Computed values

Q: What does harmonic transition-state theory on optB88-vdW//rev-vdW-DF2 give for N₂H₄(a) → NH₂NH(a) + H(a) on the Ir(211) surface with a preadsorbed fluorine density of 12.8 atoms/nm² (A = 1.09 nm²) (remark: the same calculation in rev-vdW-DF2 missed its lab check on clean surfaces' barriers; the layer rearranges into a higher form than its reference, and a lower one may exist)?
A: The log10 of the rate constant of the forward reaction in s⁻¹ at 200 °C is -3.8, the log10 of the rate constant of the forward reaction in s⁻¹ at 300 °C is -0.8 and the log10 of the rate constant of the forward reaction in s⁻¹ at 400 °C is 1.3.

Q: What does harmonic transition-state theory on optB88-vdW//rev-vdW-DF2 give for the reaction Sc(acac)3* → Sc(acac)2* + acac* on Al/Sc-terminated Al3Sc(111) precovered with 1.5 acac per nm² (2.03 nm² cell, acac: acetylacetonate) (remark: the same calculation in rev-vdW-DF2 missed its lab check on clean surfaces' barriers; the saddle has no imaginary mode on a rigid slab; DFT didn't follow the whole path; may be too fast, as any rise to the separated fragments isn't counted)?
A: The log10 of the rate constant of the forward reaction in s⁻¹ at 200 °C is 2.8, the log10 of the rate constant of the forward reaction in s⁻¹ at 300 °C is 4.6, the log10 of the rate constant of the forward reaction in s⁻¹ at 400 °C is 5.9 and the common logarithm of the reaction probability per surface collision from the gas phase at 300 °C, layer blocking not included is 0.0.

Q: What does harmonic transition-state theory on optB88-vdW//rev-vdW-DF2 give for the TiI₄* + SiCl₃* → TiI₃* + SiCl₃I* step on the (0001) surface of Ti₅Si₃ with mixed Si/Ti termination (remark: the same calculation in rev-vdW-DF2 missed its lab check on barriers; the program warned about an electronic state; the barrier may be too low, as DFT didn't follow the whole path)?
A: The log10 k_fwd (s⁻¹ per site, unit coverages) at 200 °C is -3.5, the log10 k_fwd (s⁻¹ per site, unit coverages) at 300 °C is -0.7, the log10 k_fwd (s⁻¹ per site, unit coverages) at 400 °C is 1.2 and the common logarithm of the rate constant of the back reaction in s⁻¹ per site, at 300 °C and unit coverages is 0.9.

Task: estimate the harmonic transition-state theory on optB88-vdW//rev-vdW-DF2 result for the reaction O3* → O2* + O* on Rh(211) precovered with 1.7 (MeCp) per nm² (1.78 nm² cell) (remark: the same calculation in rev-vdW-DF2 missed its lab check on clean surfaces' barriers; an adsorbed state may be short-lived; it may split as it lands; the layer has a lower arrangement that the search missed; no saddle was found on the path).
Answer: log10 of the rate constant of the forward reaction in s⁻¹ at 200 °C 12.2, log10 of the rate constant of the forward reaction in s⁻¹ at 300 °C 12.4 and log10 of the rate constant of the forward reaction in s⁻¹ at 400 °C 12.6

Task: estimate the harmonic transition-state theory on rev-vdW-DF2 result for the surface reaction Al(CH₃CH(CH₂)CH₃)2F(ads) → Al(CH₃CH(CH₂)CH₃)2(ads) + F(ads) on NiAl(100) with Al termination (remark: this method missed its lab check on barriers).
Answer: log10 of the rate constant of the forward reaction in s⁻¹ at 200 °C 7.7, log10 of the rate constant of the forward reaction in s⁻¹ at 300 °C 8.6, log10 of the rate constant of the forward reaction in s⁻¹ at 400 °C 9.2, common logarithm of the rate constant of the back reaction in s⁻¹ per site, at 300 °C and unit coverages 8.6 and log₁₀ of the surface reaction probability per collision from the gas phase at 300 °C 0.0

Task: estimate the harmonic transition-state theory on r²SCAN+rVV10//rev-vdW-DF2 result for the reaction AlH(Cp)* → Al(Cp)* + H* on Al/Cu-terminated θ-CuAl2(101) (remark: the same calculation in rev-vdW-DF2 missed its lab check on barriers; no saddle, as the path falls straight to the products).
Answer: log10 of the rate constant of the forward reaction in s⁻¹ at 200 °C 12.3, log10 of the rate constant of the forward reaction in s⁻¹ at 300 °C 12.4, log10 of the rate constant of the forward reaction in s⁻¹ at 400 °C 12.5 and common logarithm of the rate constant of the back reaction in s⁻¹ per site, at 300 °C and unit coverages 9.8

Q: What does harmonic transition-state theory on optB88-vdW//rev-vdW-DF2 give for the surface reaction SiH₂Cl₂* → SiH₂Cl* + Cl* on silicon-terminated CoSi₂(111) precovered with 1.8 PF₃/nm² (A = 1.12 nm²) (remark: the same calculation in rev-vdW-DF2 missed its lab check on clean surfaces' barriers)?
A: The log10 of the rate constant of the forward reaction in s⁻¹ at 200 °C is 3.4, the log10 of the rate constant of the forward reaction in s⁻¹ at 300 °C is 4.9, the log10 of the rate constant of the forward reaction in s⁻¹ at 400 °C is 5.9, the common logarithm of the rate constant of the back reaction in s⁻¹ per site, at 300 °C and unit coverages is 1.4 and the common logarithm of the reaction probability per surface collision from the gas phase at 300 °C, layer blocking not included is -6.4.

Q: What does harmonic transition-state theory on RPBE//rev-vdW-DF2 give for the reaction CH₂C(O)CHCHCHCH* + O* → CH₂C(O)CHCHCHC* + OH* on the Pt(111) surface?
A: The log10 k_fwd (s⁻¹ per site, unit coverages) at 200 °C is -3.5, the log10 k_fwd (s⁻¹ per site, unit coverages) at 300 °C is -0.6, the log10 k_fwd (s⁻¹ per site, unit coverages) at 400 °C is 1.4 and the common logarithm of the rate constant of the back reaction in s⁻¹ per site, at 300 °C and unit coverages is 1.7.

Task: estimate the harmonic transition-state theory on rev-vdW-DF2 result for adsorbed H₂O + adsorbed Cl → adsorbed HCl + adsorbed OH on Al-terminated Ni₂Al₃(101̄1) (remark: this method missed its lab check on barriers; a lower minimum lies just before the saddle).
Answer: log10 k_fwd (s⁻¹ per site, unit coverages) at 200 °C 6.0, log10 k_fwd (s⁻¹ per site, unit coverages) at 300 °C 7.3 and log10 k_fwd (s⁻¹ per site, unit coverages) at 400 °C 8.2

Task: estimate the harmonic transition-state theory on optB88-vdW//rev-vdW-DF2 result for the reaction Hf(NH3)CpCl2* → HfCpCl2* + NH3* on Hf/N-terminated HfN(100) (remark: the same calculation in rev-vdW-DF2 missed its lab check on barriers).
Answer: log10 of the rate constant of the forward reaction in s⁻¹ at 200 °C 12.0, log10 of the rate constant of the forward reaction in s⁻¹ at 300 °C 12.3, log10 of the rate constant of the forward reaction in s⁻¹ at 400 °C 12.4 and common logarithm of the rate constant of the back reaction in s⁻¹ per site, at 300 °C and unit coverages 4.7

Q: What does harmonic transition-state theory on rev-vdW-DF2 give for the reaction Ru(C2H5)Cp(CO)2* → Ru(C2H4)Cp(CO)2* + H* on Ru(0001) precovered with 5.0 O per nm² (A = 1.59 nm²) (remark: this method missed its lab check on clean surfaces' barriers; may be too fast, as any rise to the separated fragments isn't counted)?
A: The log10 of the rate constant of the forward reaction in s⁻¹ at 200 °C is 4.1, the log10 of the rate constant of the forward reaction in s⁻¹ at 300 °C is 5.5 and the log10 of the rate constant of the forward reaction in s⁻¹ at 400 °C is 6.4.

Q: What does harmonic transition-state theory on optB88-vdW//rev-vdW-DF2 give for the reaction Al(C2H5)2(Cp)* → Al(C₂H₅)₂* + (Cp)* on Al/Ru-terminated RuAl(110) (remark: the same calculation in rev-vdW-DF2 missed its lab check on barriers; an adsorbate's ring lies on the surface, and has nearly left its metal)?
A: The log10 of the rate constant of the forward reaction in s⁻¹ at 200 °C is 11.3, the log10 of the rate constant of the forward reaction in s⁻¹ at 300 °C is 11.8 and the log10 of the rate constant of the forward reaction in s⁻¹ at 400 °C is 12.1.

Q: What does harmonic transition-state theory on rev-vdW-DF2 give for the reaction Mo(PhEt)2* + O* → Mo(cyclo[C(CHCH3)CHCHCHCHCH])(PhEt)* + OH* on Mo(111) (PhEt: ethylbenzene) (remark: this method missed its lab check on barriers; an adsorbate's ring lies on the surface, and has nearly left its metal)?
A: The log10 k_fwd (s⁻¹ per site, unit coverages) at 200 °C is 6.1, the log10 k_fwd (s⁻¹ per site, unit coverages) at 300 °C is 7.1 and the log10 k_fwd (s⁻¹ per site, unit coverages) at 400 °C is 7.9.

Task: estimate the harmonic transition-state theory on rev-vdW-DF2 result for the reaction O2* → 2 O* on Si-terminated Mo3Si(110) precovered with 17.0 O per nm² (A = 1.35 nm²) (remark: this method missed its lab check on clean surfaces' barriers; the surface itself rearranges; the layer rearranges into a lower form than its reference; an adsorbed state may be short-lived; it may split as it lands; the layer has a lower arrangement that the search missed; counts from the reactant's rearranged layer; the search may have missed a lower arrangement of the layer; may include a further rebuilding of the surface).
Answer: log10 of the rate constant of the forward reaction in s⁻¹ at 200 °C 7.7, log10 of the rate constant of the forward reaction in s⁻¹ at 300 °C 8.6 and log10 of the rate constant of the forward reaction in s⁻¹ at 400 °C 9.3

Q: What does harmonic transition-state theory on optB88-vdW//rev-vdW-DF2 give for the reaction Mo(NH3)I2* → Mo(NH2)(HI)I* on Mo/N-terminated β-Mo2N(001) (remark: the same calculation in rev-vdW-DF2 missed its lab check on barriers; the barrier may be far too high, as the path may not begin at the reactant's lowest pose; only an estimate, as no saddle converged)?
A: The log10 of the rate constant of the forward reaction in s⁻¹ at 200 °C is -10.1, the log10 of the rate constant of the forward reaction in s⁻¹ at 300 °C is -5.9, the log10 of the rate constant of the forward reaction in s⁻¹ at 400 °C is -2.9 and the log10(k_−1/s⁻¹), reverse step, T = 300 °C is 3.6.

Q: What does harmonic transition-state theory on RPBE//rev-vdW-DF2 give for the reaction Ni(EtCp)2* → Ni(cyclo[C(CHCH3)CHCHCHCH])(EtCp)* + H* on Ni/Si-terminated NiSi(111) precovered with 2.6 N(CH3)2 per nm² (A = 1.54 nm²) (remark: may be too fast, as any rise to the separated fragments isn't counted; the reactant is unbound in this method, so this means little)?
A: The log10 of the rate constant of the forward reaction in s⁻¹ at 200 °C is 4.0, the log10 of the rate constant of the forward reaction in s⁻¹ at 300 °C is 5.7 and the log10 of the rate constant of the forward reaction in s⁻¹ at 400 °C is 6.9.